{"compound": "orthorhombic Au1 Pt1 Zr1", "space_group": "Cmcm, no. 63", "method": "r2SCAN+rVV10", "energy above competing phases [meV/atom]": -51, "states at Fermi level [per eV per atom]": 0.32}